AM05 gives tetragonal Cs2TeF4Cl2 in I4/mmm, #139 a formation enthalpy of -2.1 eV per atom.

r²SCAN gives monoclinic WGaS4 in C2/m, #12 a crystallographic density Dx of 5.476 g/cm3, a mean nearest-neighbor separation of 2.332 angstrom, a lattice parameter a of 11.17 angstrom, a lattice constant b of 6.810 angstrom, a unit-cell parameter c of 6.142 angstrom and an angle β between the conventional lattice vectors a and c of 97.73 deg.

r²SCAN predicts that rhombohedral Ba2BiSbO6 has a Γ-point frequency of the computational cell's topmost phonon branch of 684.5 cm-1.

LDA gives KB2BiO6 in R-3 a mean clamped-ion dielectric constant of 3.808, a n∞ (orientational average) of 1.952 and an extraordinary minus ordinary refractive index of -0.472.

r²SCAN gives orthorhombic HfTa3Pd2Sb6 in Fmm2, #42 an electronic density of states near the Fermi level (within about 0.4 eV) of 0.554 states/eV per atom, a Γ-point frequency of the computational cell's topmost phonon branch of 211.9 cm-1 and an excess enthalpy over a mechanical mixture of P-4m2 Ta2PdSb3 and P-4m2 Hf2PdSb3 of 7.385 meV atom⁻¹.

MACE-MPA-0 (machine-learned potential) predicts that trigonal PbGe in P3m1, #156 has an average volume per atom of 32 Å³/atom.

r2SCAN+D3(BJ)-ATM predicts that tetragonal Mo2RuAl in P4mm, #99 has an average volume per atom of 15 Å³/atom.

SCAN+rVV10 predicts that FrLaS2 in P63/mmc has a calculated electronic band gap of 2.8 eV.

SOGGA11 predicts that trigonal BaSrSi8O18 in P312, #149 (remark: doubtful: it includes the strain energy of another functional's geometry) has a formation enthalpy of -2.6 eV per atom.

rVV10 gives PdNb2S4Se2 in C2/m (+1% uniaxial strain along [010]) a lowest optical-branch frequency at the BZ center (negative for an imaginary mode) of 72.67 cm-1.

PET-OMat-S (machine-learned potential) gives cubic MgHfAgZn in F-43m, #216 a compression modulus of 89 GPa.

PBEsol predicts that cubic AgMgBi in F-43m, #216 (at 3 GPa) has an electronic density of states near the Fermi level (within about 0.2 eV) of 0.196 states/eV per atom and an average Fermi velocity of 8.662 10⁵ m/s.

HSE06 predicts that ScIr2Ga2 in I4/mmm (on the lattice of LaIr2Ga2) has a calculated electronic band gap of 0.0 eV.

LDA gives cubic MnFe2In in Fm-3m, #225 (remark: not the ground state; doubtful) a compression modulus of 209 GPa.

PET-OMat-S (machine-learned potential) predicts that HfZrTiN3 in P63mc has an average volume per atom of 11 Å³/atom.

SCAN+rVV10 gives cubic NaCdBi in F-43m, #216 a formation enthalpy of -0.3 eV per atom.

HSE06+D3(BJ) gives monoclinic Sn5GeAs6 in Cm, #8 a formation enthalpy of -0.1 eV per atom.

LAK gives Sc3InAl2N6 in P-3m1 a calculated electronic band gap of 1.8 eV.

TASK predicts that Cd4S3Se in Amm2 has a calculated electronic band gap of 2.3 eV.

PET-OMAD-S (machine-learned potential) predicts that trigonal Mg2STe in P3m1, #156 (remark: without LO-TO splitting) has a highest-frequency Γ mode without LO–TO splitting of 337 cm-1.

rVV10 predicts that monoclinic MgPb2I6 in C2/m, #12 (+3% uniaxial strain along [010], other dimensions held) has a calculated direct band gap of 2.429 eV.

PBEsol gives tetragonal Zr2AuCu in I4/mmm, #139 (remark: without LO-TO splitting) a highest-frequency Γ mode without LO–TO splitting of 219 cm-1.

r2SCAN+SOC gives rhombohedral BaPdHgGa in R3m, #160 an average volume per atom of 26 Å³/atom.

r²SCAN gives monoclinic LaBrI2 in P21/m, #11 a lowest optical-branch frequency at the BZ center (negative for an imaginary mode) of 55.36 cm-1, a mean clamped-ion dielectric constant of 4.778 and a n∞ (orientational average) of 2.186.